1. thermal ALD-Ru on Ru(0001) (precursor: Ru(C6H6)(TMM), reactant: H2), doses: 10 Pa for 2 s then 100 Pa for 10 s, with 5 s purges, tmm: trimethylenemethane: a mean-field microkinetic model on rev-vdW-DF2 (worse than guessing on published processes) (remark: this model missed its lab check; the model has no sink for the precursor's carbon, so any that stays limits growth; no growth of Ru, with solid C favoured; that may be false, as this functional puts deposition too far uphill; not yet steady) net Ru growth per cycle (100 °C) 0.0099 atoms/nm², net Ru growth per cycle (200 °C) 0.027 atoms/nm²